Within r2SCAN+rVV10, the (131) surface of Sc2S3 (C2/m) is found to have a surface energy of 0.70 J m-2. Within r²SCAN, YCu2Si (yttrium copper silicide) (P3m1, no. 156) is found to have an atomic volume of 16.8 Å³ per atom. PtIrBr7 (platinum iridium bromide) (P21/c, no. 14) (spin-unpolarized) was studied in r2SCAN+rVV10, where its computed E_g^dir equals 0.91 eV. ScWP2 (P3) was studied in r2SCAN+rVV10, where its D_calc equals 7.19 g cm⁻³, its signed distance to the hull of all other phases (positive above) equals 92 meV per atom, its E_coh per atom equals 5.91 eV per atom and its density of states at the Fermi level equals 0.31 per eV per atom. Within r2SCAN+rVV10, AgRuS3 (Pca21) is found to have a magnetic moment per atom of 0.00 μB per atom. Within r²SCAN, Ca4IrAlSi2 (calcium iridium aluminum silicide) (I4/mcm, no. 140) is found to have a bulk modulus of 58 GPa. Within r2SCAN+rVV10, Nb5N4 (P31m) is found to have a D_calc of 8.22 g cm⁻³, a signed distance to the hull of all other phases (positive above) of 42 meV per atom, an E_coh per atom of 7.16 eV per atom and a density of states at the Fermi level of 0.19 per eV per atom. Y2TiSnO6 (Ima2) was studied in r2SCAN+rVV10, where its magnetic moment per atom equals 0.00 μB per atom.